formula; space group; case; method; remark; result
Pb7Se6Te; C2/m; -; MVS; -; calculated E_gap 0.72 eV
InGaAl3P5; R3m; (11-20) surface, 3.9 Å film; HSE03; -; calculated E_gap 2.69 eV
ordered CaLi4As0.5P1.5; No. 6; -; LDA; doubtful: it includes the strain energy of another functional's geometry; formation energy from the elements -0.92 eV per atom
AlCa2Cu4Ge3; No. 115; V_Cu (q = 0) (site 3 of 3), 30 atoms per supercell, pure elements as reference; r2SCAN+SOC; doubtful: it includes the strain energy of another functional's geometry; formation enthalpy 0.99 eV
D019 Ir3W; -; Pd_W, site fraction 1/6; PBEsol; -; ΔE_sub 1.97 eV
ordered HfS1.2Se0.8; No. 12; Sb_Se (site 1 of 2), site fraction 1/12; r2SCAN+D3(BJ); -; ΔE_sub 3.03 eV
Al2MnO8W; No. 65; (010)-oriented surface, slab thickness = 9.7 Å; r2SCAN+rVV10; -; ionization potential 7.21 eV
Ti6VMoC4; R3m; neutral C vacancy (next to 1 Mo, 4 Ti and 1 V), 24-atom cell; r2SCAN+SOC; -; N(E) within ~0.4 eV of EF 0.730 states/eV per atom
SnGe12Si; R3m; neutral Sn-on-Ge antisite (site 1 of 12), 42-atom cell; PBEsol; doubtful: it relaxed to a cell whose proportions differ from the given one's by over 8%; calculated ε(lowest unoccupied) − ε(highest occupied) 0.000 eV
Pd5SiSn; No. 123; V_Si (q = 0), 28 atoms per supercell; r2SCAN; -; N(E) within ~0.4 eV of EF 0.368 states/eV per atom
AsIn4NP2; No. 8; (010)-oriented surface, slab thickness = 8.0 Å; HSE06; -; calculated E_gap 1.48 eV
Mg2MnS6Sc2; No. 12; -; PBEsol; -; lowest optical-branch frequency at the BZ center (negative for an imaginary mode) 91.29 cm-1
Al6Cu; No. 139; (101)-oriented surface, slab thickness = 8.4 Å; r2SCAN; -; N(E) within ~0.2 eV of EF 0.375 states/eV per atom
Hf6AuAs2; P-62m; (10-10) surface, 12.8 Å film; SOGGA; doubtful: it includes the strain energy of another functional's geometry; surface formation energy 1.99 J/m²
Au2CoCu3Sn6; No. 156; V_Sn (q = 0) (site 3 of 6), 36 atoms per supercell, pure elements as reference; BEEF-vdW; doubtful: it includes the strain energy of another functional's geometry; formation enthalpy 0.67 eV
Al2O6W; No. 162; -; HSE06; -; calculated E_gap 3.85 eV
Br6CuRu; No. 12; sheet, 1 monolayer; mBEEF; -; largest local spin magnetic moment μ_spin 1.375 μ_B
NiPdTe; No. 62; (010)-oriented surface, slab thickness = 7.5 Å; PBEsol; -; surface formation energy 1.03 J/m²
AlCu2Hf; No. 194; Cu_i (q = 0), 32 atoms per supercell; TM; -; N(E) within ~0.4 eV of EF 0.344 states/eV per atom
Mg2LaPt2; P2/m; Sn substituting for Mg, 1 in 12; r2SCAN+SOC; doubtful: it includes the strain energy of another functional's geometry; ΔE_sub -0.05 eV
O3Re; No. 191; (10-10)-oriented surface, slab thickness = 12.3 Å; PBEsol; -; surface formation energy 1.06 J/m²
IrV11; No. 12; v_V (q = 0) (site 4 of 5), V-rich limit, 24-atom supercell; PBEsol; doubtful: it relaxed to a cell whose proportions differ from the given one's by over 8%; formation enthalpy 3.32 eV
Au2Ge2MgSr; No. 164; (11-20)-oriented surface, slab thickness = 11.1 Å; PBEsol; -; work function 3.97 eV
Ge2NiPtSi2Zr4; No. 8; -; HSE06; -; formation energy from the elements -1.04 eV per atom
BaKMo6Te6; No. 174; -; r2SCAN; -; formation energy from the elements -0.67 eV per atom
CaGaIr2Y; No. 44; -; r2SCAN+D3(BJ); -; N(E) within ~0.2 eV of EF 0.513 states/eV per atom
Rb5Au3O2; Pbam; (100) surface, 11.0 Å film; AM05; -; E_vac − E_CBM 1.66 eV
2H-AlCuO2; -; Li_Cu, site fraction 1/8; r2SCAN; -; "lattice parameter along the a axis 2.850 Å; c 11.26 Å; mean distance between the dopant and its 2 nearest neighbours 1.847 Å; ΔV_atom/V_atom -0.023 %"
SmCu2In; Fm-3m; -; BEEF-vdW; not the ground state; "N(E) within ~0.2 eV of EF 2.314 states/eV per atom; average Fermi velocity 1.334 10⁵ m/s; spin polarization near the Fermi level 68.04 %"
LiPSr; No. 62; -; r2SCAN; -; average volume per atom 21.8 Å3/atom
InPdSr; No. 62; -; r2SCAN; -; formation energy from the elements -0.72 eV per atom
Ge3I2S2; No. 12; sheet, thickness of 2 layers; r2SCAN; -; ionization potential 5.25 eV